Calculated properties

diffusion of the pair of substitutional Ge and a vacancy on Si sites along the Σ5 (001) twist grain boundary in diamond-cubic Si (charge 0) was studied in HSE06 (remark: not checked against measurements), where its defect formation energy difference ΔE_f (segregated minus in bulk Si, negative if bound) equals -2.55 eV.